First-principles data

With r²SCAN, we obtain for orthorhombic MgCdS2 (Pmmn, No. 59) a cell volume per atom of 19.0 Å³ per atom.
Calculations on monoclinic Rb2KTlI4 (P2/m, No. 10) (uniaxially strained by +1.2% along [100]) with PET-MAD-S 1.6 (machine-learned potential) yield a cell volume per atom of 47.5 Å³ per atom.
With LDA, we obtain for TiCuAl6 (Fm-3m) a cell volume per atom of 14.7 Å³ per atom.
Calculations on trigonal CsInW2O8 (P-3m1, No. 164) ((10-10) in-plane biaxial strain of -2%) with PBEsol yield a cell volume per atom of 19.7 Å³ per atom.